crystal; space group; case; method; remark; result
PbBi2Po4; R-3m, No. 166; -; LDA; -; average volume per atom 35 Å³ per atom
Ge2Si; C2, No. 5; (0 0 1)-oriented surface, hydrogen-terminated film, 12.1 Å thick; WC; -; electron affinity (EA) 3.7 eV
MgZnSi2Sb2As2; C2; -; ωB97X; -; average volume per atom 25 Å³ per atom
Pd2Ge3; Pnma; (001) surface, 6.3 Å film; r²SCAN; -; "average nearest-neighbor distance ⟨d_NN⟩ 2.477 Å; distance between the top and bottom atomic planes of the slab 5.702 Å; closest atom–atom distance 2.459 Å"
La2PtN2; I4/mmm, No. 139; (0 0 1)-oriented surface, 12.6-Å-thick slab; optB88-vdW; doubtful; WF 2.6 eV
K6AsBi; P-6m2, No. 187; (11-20)-oriented surface, 11.9-Å-thick slab; WC; -; ionization potential 1.8 eV
NbCo2Ga; Fm-3m; -; WC; -; calculated VBM–CBM gap 0.0 eV
WCr4Al; F-43m, No. 216; -; SCAN; -; D(E) averaged from about 0.4 eV below to about 0.4 eV above E_F 0.589 states/eV per atom
MgRh2Zn2; P4/mbm; (100) surface, 13.8 Å film; r2SCAN+SOC; -; surface energy γ 1.6 J m-2
Mg3BN3; P63/m; -; GGA-PBEsol; -; "harmonic average of the effective mass of holes over crystal directions 1.955 m0; Hill-averaged shear modulus G_H 91.96 GPa; Hill Young's modulus E_H 226.1 GPa; C11 288.6 GPa; C12 64.73 GPa"
Sr2Mn2SnO8; C2/m; -; GGA-PBEsol; -; "Hill-averaged shear modulus G_H 47.82 GPa; Hill Young's modulus E_H 127.4 GPa; max. atomic spin moment m_s 2.501 μ_B; Poisson's ratio (Hill) 0.332; polycrystalline longitudinal sound velocity 6.069 km/s; transverse sound velocity v_t of the polycrystalline aggregate 3.044 km/s"
HfTaS3Se; -; Fe_Ta in a sheet, substitution level 1/6; HSE06; -; "calculated maximum bandgap in the neighbourhood of the Fermi energy 0.658 eV; calculated HOMO-LUMO gap 0.000 eV"
Ti3WFe2; P4/mmm, No. 123; -; r²SCAN; -; "unit-cell parameter a 2.987 Å; lattice parameter c 9.317 Å; density 8.774 g/cm³; average nearest-neighbor distance ⟨d_NN⟩ 2.595 Å; mean nearest-neighbour (NN) distance of tungsten for a coordination number of 14 2.872 Å"
wurtz-stannite Ag2CdGeS4; -; -; r²SCAN; -; average volume per atom 23 Å³ per atom
Pb2SeO4F2; C2/c, No. 15; -; r²SCAN; -; calculated VBM–CBM gap 3.7 eV
ordered Hf1.5Ti0.5NiSi2; Amm2, No. 38; -; GGA-PBEsol; -; average volume per atom 15 Å³ per atom
RhAsP; P21/c, No. 14; -; GGA-PBEsol; -; "harmonic average of the effective mass of holes over crystal directions 0.238 m0; Hill-averaged shear modulus G_H 100.0 GPa; Hill Young's modulus E_H 250.7 GPa; Poisson's ratio (Hill) 0.253; polycrystalline longitudinal sound velocity 6.480 km/s"
MnCo4Al5; P4/mmm, No. 123; (1 1 0)-oriented surface, 8.0-Å-thick slab; HISS; doubtful; WF 4.6 eV
ordered Si0.5Ge0.5; P-6m2, No. 187; (0001)-oriented surface, hydrogen-terminated film, 6.4 Å thick; GGA-PBEsol; -; ionization potential 4.6 eV
ordered SrNiSn0.5Si0.75Ge0.75; Cm, No. 8; -; LDA; doubtful: it includes the strain energy of another functional's geometry; formation energy referenced to the Cm phases of Sr2Ni2SnSi3 and Sr2Ni2SnGe3 -0.732 meV/atom
BaAsF; Cmcm, No. 63; (0 0 1)-oriented surface, 10.8-Å-thick slab; r2SCAN+SOC; -; D(E) averaged from about 0.2 eV below to about 0.2 eV above E_F 0.171 states/eV per atom
K2TiBr4I2; C2/m, No. 12; -; TPSS; doubtful: it includes the strain energy of another functional's geometry; formation energy from the elements -1.4 eV atom⁻¹
Ca2Cu3ZnGe4; P-4m2; neutral Ca-on-Cu antisite (4-fold site), 30-atom cell, from the pure elements; r2SCAN+D3(BJ); -; energy of formation 0.8 eV
BaPdO3; C2/m; (110) surface, 9.7 Å film; HSE06; -; surface energy γ 0.4 J m-2